LDA predicts that Ga3Al2BN6 [Cm] (at 4 GPa) has a hole mass (harmonic mean over directions) of 0.788 m_e.

r2SCAN gives a sheet of Al4TeSeS2 a hole mass (harmonic mean over directions) of 0.256 m_e.

r2SCAN gives W3MoO12 [I4mm, no. 107] (+1.6% [001] uniaxial strain) (remark: doubtful) a hole mass (harmonic mean over directions) of 1.597 m_e.

LDA gives In2AlGaMg2O8 [Pm, no. 6] (+1% [001] uniaxial strain) (remark: doubtful) a hole mass (harmonic mean over directions) of 2.772 m_e.

PBE predicts that SrMgCl4 [Cmc21, no. 36] (remark: doubtful) has a hole mass (harmonic mean over directions) of 2.737 m_e.

r2SCAN gives Ga2AlPAs2 [P3m1, no. 156] (+1.5% equibiaxial strain in (11-20)) a hole mass (harmonic mean over directions) of 0.174 m_e, an energy relative to the unstrained cell of 5.213 meV/atom and a mean in-plane stress, positive in tension of 2.489 GPa.

r2SCAN gives tetragonal tungstia [P4/nmm, no. 129] (-3% equibiaxial strain in (001)) (remark: doubtful) a hole mass (harmonic mean over directions) of 1.511 m_e.

PBEsol predicts that Sc3In2N5 [R-3m] has a hole mass (harmonic mean over directions) of 0.401 m_e.

PBEsol gives rutile hafnium(IV) oxide a hole mass (harmonic mean over directions) of 1.942 m_e.

RPBE gives Sr3Sn2O7 [I4/mmm, no. 139] a hole mass (harmonic mean over directions) of 1.335 m_e.

optB88-vdW predicts that Sc5Al3N8 [P2/m, no. 10] (Pm ordering, 54% unlike pairs) has a hole mass (harmonic mean over directions) of 0.329 m_e.

LDA gives InAlO3 [R3c] (+1% biaxial strain in the (10-10) plane) a hole mass (harmonic mean over directions) of 2.537 m_e, an energy relative to the unstrained cell of 2.099 meV/atom and a mean in-plane stress, positive in tension of 3.301 GPa.

GFN1-xTB (tight binding) gives a sheet of W2S3Se (uniaxially strained by +3% along a shortest lattice vector, transverse dimensions unchanged) a hole mass (harmonic mean over directions) of 1.100 m_e, an energy relative to the unstrained cell of 8.918 meV/atom and a uniaxial stress, positive in tension of 3.041 N/m.

PBE gives CdMgSSe [P3m1, no. 156] (+1.5% equibiaxial strain in (11-20)) a hole mass (harmonic mean over directions) of 0.423 m_e, an energy relative to the unstrained cell of 2.499 meV/atom and a mean in-plane stress, positive in tension of 1.113 GPa.

PBEsol predicts that Zn3InGaO6 [R3m, no. 160] (+2.4% equibiaxial strain in (0001)) (remark: doubtful: the differences between the cells may be largely numerical noise or rounding) has a hole mass (harmonic mean over directions) of 0.927 m_e.

RPBE predicts that Ge9Si5 [R3m, no. 160] has a hole mass (harmonic mean over directions) of 0.129 m_e.